Computed values

wurtzite GaN [P63mc], Ce on Ga's site, charge +1
functional: r2SCAN meta-GGA
Ce displacement from the ideal lattice site: 0.08 Å